Calculations on Sr7Mn4O15 (P21/c) with r²SCAN+U yield a formation energy per atom of -2.71 eV/atom. Calculations on Al2BiAs (I-42d) with HSE06+D3 yield a formation energy per atom of -0.21 eV/atom. With DFT (r2SCAN), we obtain for the neutral selenium vacancy in monoclinic Cu₂SiSe₃ (Cc) a ΔM_tot per vacancy of 0.00 μ_B. With r²SCAN+rVV10, we obtain for monoclinic Ge₂AsTe₆ (C2/c) a mean atomic volume of 28.4 Å^3/atom.